Calculated properties

Crystal  Symmetry  Functional  Result
K3Sc2Sb3  C2/m  r²SCAN  mass density 3.23 g/cm³; energy above the convex hull of competing phases 76 meV per atom; crystal binding energy relative to isolated atoms 3.08 eV/atom
Cs2MnTe2  Ibam, orthorhombic  r²SCAN  enthalpy of formation -1.13 eV/atom